First-principles data

2.0 HBr nm⁻² on initially bare Si(111) with the (2×2) adatom–rest-atom reconstruction, surface unit cell of 1.53 nm²; r2SCAN+rVV10 (remark: a rebuilt layer, which a real surface needn't reach; from a provisional projection); ⟨ICOHP⟩ of Br–Si bonds, added Br bound to 1 Si: -6.28 eV; ICOBI-derived mean bond order of Br–Si bonds formed by added Br having 1 Si in the first coordination shell: 0.89